{"formula": "4H-carborundum", "case": "Ge_Si–V_Si center, hexagonal–hexagonal Si site pair, spin magnetic moment 2 μB at charge 0 and 3 μB at charge -1, in a higher-lying local minimum at charge 0", "xc": "HISS", "remark": "the same atoms are lower as another defect; may be a broken-symmetry spin state; the pair isn't bound at some charges; such values missed their lab check", "vertical emission energy for recombination of a conduction band electron with the defect in charge state 0 [eV]": 1.68, "vertical absorption energy for exciting an electron from the defect at charge -1 to the conduction band [eV]": 2.19, "vertical transition energy for radiative hole capture, initial charge state -1 [eV]": 1.49, "vertical excitation energy from the VBM to the defect level, initial charge state 0 [eV]": 2.00}
{"formula": "monoclinic HfO2", "sg": "P21/c", "case": "Sn on Hf's site next to interstitial H, net spin 0 μB at charge +1 and 1 μB at charge 0", "xc": "HISS", "remark": "one charge is never the lowest (negative U); the host also self-traps holes; such values missed their lab check", "vertical transition energy for radiative hole capture, initial charge state 0 [eV]": 3.67, "vertical excitation energy from the VBM to the defect level, initial charge state +1 [eV]": 6.50}